{"compound": "pristine Cu(100)", "system": "ordered monolayer of the thiol C10H5F17S (R-SH → RS* + ½ H2, R = 1H,1H,2H,2H-perfluorodecyl), 1-molecule cell, 2.25 molecules/nm²", "method": "optB88-vdW on rev-vdW-DF2 geometries", "remark": "this kind of calculation missed its lab check; without the metal adatoms that real thiolates bind; such changes were mostly too negative; noisy by about 0.05 eV", "WF shift vs. uncoated substrate [eV]": -0.85}